With DD-r2SCAN, we obtain for the vacancy–Ga complex (V_Si–Ga_Si) in 4H-SiC (P63mc) (Si(h)–Si(h) pair, M = 2 μB (q = -1), M = 3 μB (q = -2)) (remark: the same atoms are lower as another defect; the spin is unsure; may be a broken-symmetry spin state; the pair isn't bound at some charges; such values missed their lab check) a vertical emission energy if radiative (electron capture at charge -1) of 1.33 eV, a vertical photoionization energy (electron release from charge -2) of 1.81 eV, a vertical emission energy if radiative (hole capture at charge -2) of 1.69 eV and a vertical photoionization energy (hole release from charge -1) of 2.17 eV.

With PBEsol on HSE06 geometries, we obtain for the S–Hf complex (S_N–Hf_Al) in w-AlN (charge 0, spin 1, about C3v symmetry, nucleus: Hf with 4 N at 2.10 to 2.45 Å and 1 S at 2.40 Å, part of the defect and with the most spin) a net spin on the atom (in its Voronoi cell) of 0.801 electrons.